Simulation summary

T-phase (P42/nmc) Hf₀.₅Zr₀.₅O₂ (001) film with 8 layers of metal ions and vacuum on both sides, 2 H₂O adsorbed on each side of the slab per 26 Å² cell, Hf and Zr on alternating planes, indexed to a 3.6 × 3.6 × 5.2 Å bulk cell
functional: HSE06 on r2SCAN+rVV10 geometries
remark: not checked against measurements; it may have no barrier to the lower form; only metastable
E_form from bulk monoclinic P21/c and free molecular H₂O at 0 K: 147.3 meV per cation

a free-standing (100) film of 8 cation layers cut from tetragonal (P42/nmc) ZrO2, indexed on a 3.6 × 3.6 × 5.2 Å cell, with 3 H2O taken up on each face per 37 Å² cell
functional: r2SCAN on r2SCAN+rVV10 geometries
remark: not checked against measurements; it may have no barrier to the lower form; only metastable
E_form from bulk monoclinic P21/c and free molecular H₂O at 0 K: 24.2 meV per cation

vacuum-separated HfO₂ (111) slab containing 5 cation planes and constructed from the nonpolar orthorhombic structure (space group Pbcn), indexed in a 4.9 × 5.7 × 5.2 Å basis, double-sided H₂O adsorption, 2 per side per 48 Å² cell
functional: one-shot HSE06 on r2SCAN+rVV10 orbitals and geometries
remark: not checked against measurements; it may have no barrier to the lower form; only metastable
E_form from bulk monoclinic P21/c and free molecular H₂O at 0 K: 139.3 meV per cation